Formula  Space group  Method  max. atomic moment [μ_B]  Volume magnetization μ$_{0M}$ [T]  Unsigned degree of spin polarisation at E$_F$ [%]  Ferromagnetic stabilization energy relative to the lowest competing magnetic order [meV per magnetic atom]
ruthenium rhenium oxide (RuReO$_4$)  Pc, No. 7  r²SCAN  0.29  0.00  0.0  -16